B2GP-PLYP-D3(BJ)//ωB97X-D3(BJ) predicts that the gas-phase dissociation BMe2(NCO) → BMe(NCO) + CH3 (remark: not checked against measurements) has a bond dissociation energy at 0 K of 4.30 eV. r²SCAN-D4//ωB97X-D3(BJ) gives the gas-phase dissociation WO2Et2 → W(O)Et2 + O (remark: not checked against measurements; a ground state's spin is unsure) a bond dissociation energy at 0 K of 7.91 eV. PBE0-D3(BJ)//ωB97X-D3(BJ) predicts that the SnH3 + F channel of gas-phase SnH3F dissociation (remark: not checked against measurements) has a bond dissociation energy at 0 K of 4.87 eV. PBE0-D3(BJ)//ωB97X-D3(BJ) predicts that the SiH(OH2) + H channel of gas-phase SiH2(OH2) dissociation (remark: not checked against measurements) has a bond dissociation energy at 0 K of 3.13 eV. ωB97M-V//ωB97X-D3(BJ) gives the gas-phase dissociation Zn(dmae) → Zn + dmae (dmae: 2-dimethylaminoethoxo) (remark: not checked against measurements) a bond dissociation energy at 0 K of 1.61 eV. ωB97M-V//ωB97X-D3(BJ) gives the CCl3 + I channel of gas-phase CCl3I dissociation (remark: not checked against measurements) a bond dissociation energy at 0 K of 1.56 eV. B2GP-PLYP-D3(BJ)//ωB97X-D3(BJ) gives the gas-phase dissociation InCl(NMe3) → InCl + NMe3 (remark: not checked against measurements) a bond dissociation energy at 0 K of 0.66 eV. r²SCAN-D4//ωB97X-D3(BJ) gives the gas-phase dissociation ZrCl4(PMe3) → ZrCl4 + PMe3 (remark: not checked against measurements) a bond dissociation energy at 0 K of 1.01 eV.